{"formula": "ZrTa2Nb2N5", "sg": "I4/mmm, tetragonal", "xc": "PBEsol+SOC", "remark": "doubtful", "average DOS within approximately ±0.2 eV of the Fermi level [states/eV per atom]": 0.406}